Calculated properties

HSE06 on r2SCAN geometries gives a Zn atom (bonded to 4 O at 1.86 to 2.10 Å) in amorphous InGaZnO4 (cooled at 3 K/ps) (defect-free, quenched sample 8) (remark: such values missed their lab check; a learned potential made the glass) a QCC C_Q for Zn-67 of -32.1 MHz.